Calculated properties

| Crystal | Symmetry | System | Method | Remark | Griffith fracture toughness K_Ic (min. over crack front orientations) [MPa m^0.5] | Maximum Griffith mode-I fracture toughness over crack-front directions [MPa m^0.5] |
|---|---|---|---|---|---|---|
| HfN | Fm-3m | cleavage on the (111) plane | r2SCAN | this method missed its lab check; r2SCAN probably overstates the clean faces' magnetism; leaves out plastic flow and lattice trapping | 1.50 | 1.51 |